First-principles data

DFT-HSE06 predicts that the H$_{\mathrm{i}}$–Zr$_{\mathrm{Hf}}$ center in monoclinic HfO$_2$ (No. 14) (total spin moment of 0 μB in the +1 charge state and 1 μB in the 0 charge state) (remark: one charge is never the lowest (negative U); such values missed their lab check) has a relaxation energy in charge state +1, from the equilibrium geometry of charge state 0 of 0.96 eV, a Huang–Rhys factor in charge state +1, starting from the geometry of charge state 0 of 20, an effective phonon energy ħΩ in charge state +1, along the +1/0 configuration coordinate of 40 meV and an effective phonon energy ħΩ in charge state 0, along the +1/0 configuration coordinate of 36 meV.